formula  symmetry  system  theory  remark  result  lab value
Mn3Si  Pm-3n  on the lattice of Mo3Si  DFT-PBEsol  -  magnetic moment 1.8 μB per atom  -
NbTl2O3F  No. 107  ε = -1.5% along [100], all other strain components zero  hybrid DFT (HSE06)  -  calculated energy band gap 2.9 eV  -
InYOSe2  No. 129  -  RS-DDH  -  calculated energy band gap 1.5 eV  -
GaAl2Sb3  P3m1  -  DFT (r2SCAN)  -  modulus of rigidity (Hill average) 32.96 GPa; E_Hill 82.46 GPa; elastic modulus C11 104.6 GPa; elastic modulus C12 33.56 GPa; elastic modulus C13 27.21 GPa  -
Sc3CoGa3Ge2  P-62m  -1.5% uniaxial strain along [1-100]  hybrid DFT (HSE06)  -  density of electronic states g(E) within roughly 0.2 eV on either side of the Fermi level 0.204 states/eV per atom; E_strained − E_unstrained 2.084 meV atom⁻¹; σ (uniaxial, tension positive) -2.642 GPa  -
Cd3SbI3  No. 221  -  SCAN  -  density of electronic states g(E) within roughly 0.2 eV on either side of the Fermi level 0.266 states/eV per atom  -
C18H12N4  P-1  at 0.5 GPa  r2SCAN+D3(BJ)  -  average electron effective mass 1.16 m_e  -
Zr3IrNi3Si5  R3m  -  MACE-MPA-0 (machine-learned potential)  without LO-TO splitting  maximum zone-center phonon frequency (no LO-TO splitting) 310 cm⁻¹  -
BaSb3  No. 14  (001) biaxial strain, ε = -1.2%  hybrid DFT (HSE06)  -  calculated smallest valence-to-conduction band gap at the same k-point 1.100 eV; E_strained − E_unstrained 1.455 meV atom⁻¹; average in-plane stress (tensile positive) -0.488 GPa  -
HfZr2Rh3  Immm  -1% biaxial strain in the (001) plane  DFT (r2SCAN)  -  a-axis lattice constant 3.220 angstrom; unit-cell edge length b 4.329 angstrom; unit-cell parameter c 15.21 angstrom; ρ_calc 10.49 g/cm³; average nearest-neighbor distance 2.715 angstrom; minimum distance from Hf to its nearest neighbors 2.697 angstrom  -
La2MgBaO5  No. 71  -  DFT (r2SCAN)  -  E_f -3.4 eV per atom  -
ZnCu2GeS4  No. 40  -  DFT (r2SCAN)  -  ρ_calc 4.329 g/cm³; average nearest-neighbor distance 2.257 angstrom; a-axis lattice constant 7.715 angstrom; unit-cell edge length b 7.476 angstrom; unit-cell parameter c 10.46 angstrom; mean distance between the zinc site and the 4 closest atoms 2.355 angstrom  ZnCu2GeS4 (tetragonal): density 4.3561 g/cm³ (from lattice parameters, X-ray)
LaMg6Ca  No. 187  -  MACE-MPA-0 (machine-learned potential)  -  modulus of rigidity (Hill average) 5.80 GPa; E_Hill 16.32 GPa; elastic modulus C11 33.19 GPa; elastic modulus C12 32.41 GPa; elastic modulus C13 15.96 GPa; elastic modulus C33 69.03 GPa  -
W3Ta5  No. 123  -  MN15-L  -  calculated energy band gap 0.0 eV  -
CdBe4Te5  No. 119  -  WC  -  average electron effective mass 0.36 m_e  -
InPtSi  No. 129  +0.75% [110] uniaxial strain  MACE-MPA-0 (machine-learned potential)  -  E_strained − E_unstrained 0.224 meV atom⁻¹; σ (uniaxial, tension positive) 0.503 GPa  -